Computed values

* amorphous InGaZnO_x (In/Ga/Zn molar ratio 1/1/2), O atom (neighbours Zn at 1.91 Å (which has 4 O), In at 2.05 Å (5 O), In at 2.26 Å (6 O)), defect-free, melt-quenched sample 1, broadened by 1 eV, energy scale aligned to the experimental peak of ZnO: r2SCAN with half a core hole (remark: such values missed their lab check; a learned potential made the glass) O K-edge onset energy (σ = 0.25 Mb) 530.80 eV, O K-edge XAS intensity-weighted average energy (IWAE, 528–548 eV) 538.35 eV, location of the 1st of 5 maxima in the O K-edge absorption cross-section 533.8 eV, O K-edge XAS peak position (peak 2 of 5) 536.4 eV, oxygen K-edge NEXAFS peak position (3rd peak out of 5) 538.4 eV, X-ray absorption peak energy Ep (O K edge, 4th of 5 peaks) 540.3 eV
* H_i defect in amorphous In-Zn oxide, cation ratio In:Zn = 1:5, 0 charge state, H–Zn and H–In bond lengths 1.81 and 2.05 Å, shortest H···O distance 2.29 Å: DFT (r2SCAN) (remark: a learned potential made the glass) Bader atomic charge of H -0.17 e
* alpha-quartz SiO2, Mg atom occupying a Si lattice site adjacent to a Sn atom occupying a Si lattice site (Mg_Si–Sn_Si), net magnetization 2 μB (q = +2), 1 μB (q = +1), metastable geometry for q = +1: DD-r2SCAN (remark: it has rearranged away from the named sites; the same atoms are lower as another defect; from an extrapolated curve; such barriers missed their lab check, and real ones can be far lower) classical hole capture barrier at charge +1 from the configuration coordinate diagram 0.05 eV
* two-atom system of uncharged N and Ru in free space, μ < 0 if Ru is δ−, lowest-energy electronic solution found: scalar-relativistic r2SCAN dipole moment at R = 0.15 Å 0.67 D, dipole moment at R = 0.2 Å -1.78 D, dipole moment at R = 0.25 Å -1.54 D, dipole moment at R = 0.3 Å -1.42 D, dipole moment at R = 0.35 Å -1.34 D, dipole moment at R = 0.4 Å 1.52 D
* clean Ru(0001), C atom (bonded to 3 H and N; one of 8 alike) of intact adsorbed Ti(NMe2)4, adsorbed at a surface density of 0.99 × 10¹⁴ per cm²: r2SCAN+rVV10 distance from C to its nearest bonded H neighbour 1.09 Å, maximum bond distance r_max(C–H) 1.11 Å, bond distance R(C–N) 1.47 Å, height relative to the topmost heavy atom of the surface before adsorption 2.8 Å
* Al3Sc, A step (close-packed, with a square microfacet) on the (111) surface, L12 structure, unreconstructed, one layer high, from the vicinal (223) surface with terraces 11.6 Å wide, second lowest-energy edge termination in PBEsol at midway chemical potentials, whose least coordinated atom is Al with 7 neighbours, with 0.33 fewer Sc atoms per period than the crystal and its terraces would have: r2SCAN+rVV10 on rescaled PBEsol geometries (remark: this method missed its lab check) step formation energy per period at chemical potentials midway between the elemental limits 849 meV, step formation energy β per unit length (chemical potentials halfway between the elemental limits) 147.2 meV/Å, E_step per period (Al-rich, μ_Al = μ of pure Al) 524 meV, E_step per period (Sc-rich, μ_Sc = μ of pure Sc) 1175 meV
* clean surface of InGaZnO4 in the amorphous phase, C atom (bonded to 3 H and C; one of 2 alike) of intact adsorbed ZnEt2, adsorbed at a surface density of 0.86 × 10¹⁴ per cm²: r2SCAN on r2SCAN+rVV10 geometries (remark: one small patch, and a learned potential made the glass; at best metastable, as a reacted form is lower) Bader charge on C in the ground state -0.03 e, final-state partial charge on C from Bader analysis, including the charge of the core hole -1.12 e, number of electrons gained by the adsorbate on core-hole formation from Bader analysis, which overestimates the charge transfer 0.10
* wurtzite GaN (P6_3mc, hexagonal), interstitial Fe (Fe_i), charge +2, spin 2, about Cs symmetry, nucleus: N with 1 Fe at 1.93 Å and 4 Ga at 1.99 to 2.20 Å, 1.93 Å from the atom with the most spin: r2SCAN on HSE06 geometries e²Qq/h (¹⁴N) -0.25 MHz, Voronoi atomic spin population ρ 0.209 electrons